Calculated properties

cubic La6PrTe8 (lanthanum praseodymium telluride) (space group No. 225) | r²SCAN+rVV10 | volume 35.6 Å³/atom
rutile TiO2 | DD-r²SCANH | excess of the least direct gap over the band gap by DD-r2SCANH 0.00 eV
Mg2GeSiP4 (space group I-4) | strained cells' levels (r²SCAN, without spin-orbit coupling) | electrons' deformation potential 2.4 eV
YPt4 (space group Imma) | r²SCAN, with independent particles | film's extinction coefficient k at 193 nm 2.08 | film's refractive index n at 193 nm 1.58
NaGaP (space group C2/m) | hybrid DFT (HSE06) | calculated least direct gap 1.42 eV
Sr3Ge2As4 (space group P21/c) | r²SCAN+rVV10 | shear modulus 33 GPa | Young's modulus 82 GPa
triclinic BaP8 (barium phosphide) (space group No. 2) | DFT (r2SCAN) | lattice thermal conductivity in its best direction at 300 K by the Boltzmann equation in r2SCAN 4.56 W/(m K)
tetragonal Li2SrSiO4 (space group No. 121) | DD-r²SCANH with spin-orbit coupling | calculated band gap 8.96 eV
tetragonal Pd-Au compound PdAu (space group No. 141) | DFT (r2SCAN) | density 15.57 g/cm³ | energy above competing phases -11 meV/atom | cohesive energy 3.87 eV/atom | states at Fermi level 0.34 per eV per atom
ErFe2Al (space group Pmma) | DFT (r2SCAN) | width of the hyperbolic range of photon energy 0.00 eV | chroma C* 0.0 | lightness L* 78 | redness a* 0.00 | yellowness b* 0.0 | least plasma energy over polarisations 3.01 eV
orthorhombic ZnInAsSe (space group No. 31), carriers: holes | HSE06 with spin-orbit coupling where it matters, at 300 K | density-of-states mass of the holes in HSE06 0.88 mₑ
tetragonal CaBe2N2 (calcium beryllium nitride) (space group No. 140) | DD-r²SCANH | excess of the least direct gap over the band gap by DD-r2SCANH 0.11 eV
cubic Cu3GeH (space group No. 221) | r²SCAN+rVV10 | spin polarisation of the current, negative for the minority spin 0.00 % | root-mean-square Fermi velocity 10.37 10⁵ m/s | lowest plasma frequency of any direction 7.70 eV | resistivity times mean free path 8.8 10⁻¹⁶ Ω m² | resistivity times mean free path, along the best axis 8.8 10⁻¹⁶ Ω m² | resistivity times mean free path, along the worst axis 8.8 10⁻¹⁶ Ω m²
Mn3WO6 (space group R-3) | DFT (r2SCAN) | bulk modulus 137 GPa
monoclinic CaSb4O9 (space group No. 13) | hybrid DFT (HSE06) | lattice thermal conductivity along a at 300 K by the Boltzmann equation in HSE06 1.92 W/(m K) | lattice thermal conductivity along b at 300 K by the Boltzmann equation in HSE06 1.58 W/(m K) | lattice thermal conductivity along c at 300 K by the Boltzmann equation in HSE06 2.90 W/(m K) | free path beyond which half of the heat is carried at 300 K by the Boltzmann equation in HSE06 22.6 nm | mean lattice thermal conductivity with one isotope of each element at 300 K by the Boltzmann equation in HSE06 2.14 W/(m K) | share of the heat-carrying phonons' scattering that is by four-phonon collisions at 300 K by the Boltzmann equation in HSE06 11.1 %
trigonal Ti-Ni-Al compound Ti3Ni4Al2 (space group No. 164), (0001) surface plane, ISPIN = 1 | DFT (r2SCAN) | surface energy 1.96 J/m2
cubic Sc6Al2C (scandium aluminum carbide) (space group No. 225) | DFT (r2SCAN) | energy of formation -0.50 eV/atom
triclinic AgCrO4 (silver chromium oxide) (space group No. 2) | r²SCAN+U | volume 14.1 Å³/atom
monoclinic CaPb2O2Cl2 (space group No. 12) | optB86b-vdW | energy of formation -1.90 eV/atom
tetragonal Pd-In-Al compound Pd5InAl2 (space group No. 139) | DFT (r2SCAN) | volume 15.2 Å³/atom
Ag2HgGeSe3S (space group P1) | r²SCANh | calculated band gap 1.20 eV
orthorhombic Sm3CuSi2 (samarium copper silicide) (space group No. 62) | DFT (r2SCAN) | volume 23.5 Å³/atom
orthorhombic NaSi2N3 (space group No. 36) | r²SCAN with independent particles and G0W0's gap, at long wavelengths | long-wave birefringence by independent particles 0.047 | long-wave refractive index by independent particles 1.88
tetragonal Cd5OS4 (space group No. 119), temperature: 300, mass of: O, mass: 79.0 | Boltzmann equation in r²SCAN+rVV10, with O's mass set to 79 | share of the lattice thermal conductivity that is tunnelling between modes at 300 K by the Boltzmann equation in r2SCAN, with one element's mass changed 3.51 % | share of the heat-carrying phonons' scattering that is by four-phonon collisions at 300 K by the Boltzmann equation in r2SCAN, with one element's mass changed 29.5 % | free path beyond which half of the heat is carried at 300 K by the Boltzmann equation in r2SCAN, with one element's mass changed 33.9 nm | lattice thermal conductivity along a at 300 K by the Boltzmann equation in r2SCAN, with one element's mass changed 4.80 W/(m K) | lattice thermal conductivity along b at 300 K by the Boltzmann equation in r2SCAN, with one element's mass changed 4.80 W/(m K) | lattice thermal conductivity along c at 300 K by the Boltzmann equation in r2SCAN, with one element's mass changed 3.06 W/(m K)
cubic Cd3ZnS4 (cadmium zinc sulfide) (space group No. 215), carriers: holes | PBEsol, with the gap widened to HSE06's | electronic permittivity with the gap widened to HSE06's 5.3 | static permittivity with the gap widened to HSE06's 9.0
orthorhombic Al9Si2O16(BO3) (space group No. 31) | r²SCAN0 | static permittivity 6.4
trigonal TlHfTe2 (thallium hafnium telluride) (space group No. 164) | r²SCAN+rVV10 | energy of formation -0.73 eV/atom
C15 SrRh2 | r²SCAN, with independent particles | film's extinction coefficient k at 365 nm 2.43 | film's refractive index n at 365 nm 1.85
tetradymite-type Sb2Te2S (space group No. 166), temperature: 600, bands: hse06, carriers: holes, doping: 19 | r²SCAN's bands fitted to HSE06's (with spin-orbit coupling) | band gap of the bands used, in HSE06 with spin-orbit coupling 0.36 eV
rhombohedral CuGaF6 (copper gallium fluoride) (space group No. 148) | Boltzmann equation in r²SCAN+U (remark: without scattering by spins) | ratio of the best direction's lattice thermal conductivity to the worst's at 300 K by the Boltzmann equation in r2SCAN+U 1.47 | lattice thermal conductivity in its worst direction at 300 K by the Boltzmann equation in r2SCAN+U 12.07 W/(m K) | mean lattice thermal conductivity in r2SCAN+U at 300 K 13.96 W/(m K)
Ta6Co7 mu phase | r²SCAN+rVV10 | volume 13.3 Å³/atom
wurtzite LaN, temperature: 300 | Boltzmann equation in PBEsol | mean lattice thermal conductivity at 300 K by the Boltzmann equation in PBEsol 24.52 W/(m K) | lattice thermal conductivity in its worst direction at 300 K by the Boltzmann equation in PBEsol 21.98 W/(m K) | ratio of the best direction's lattice thermal conductivity to the worst's at 300 K by the Boltzmann equation in PBEsol 1.35 | mean width of the phonons, as a share of their frequency, at 300 K by the Boltzmann equation in PBEsol 1.71 % | share of the lattice thermal conductivity that is tunnelling between modes at 300 K by the Boltzmann equation in PBEsol 0.36 %